MoNiAl$_{10}$ [R-3], Rh substituting for Ni, site fraction 1/4 by r2SCAN+rVV10 → DOS within ~0.4 eV of E$_F$ 0.460 states/eV per atom
Zr2AuAg [I4/mmm], Zn substituting for Ag, 1 in 8 by HISS → DOS within ~0.4 eV of E$_F$ 0.869 states/eV per atom
Co$_2$AlSi$_2$ [P-3m1], Ge substituting for Co, site fraction 1/12 by AM05 → DOS within ~0.4 eV of E$_F$ 0.249 states/eV per atom
ScTi$_3$Ni$_8$ [R3m] by HSE06 → DOS within ~0.4 eV of E$_F$ 0.627 states/eV per atom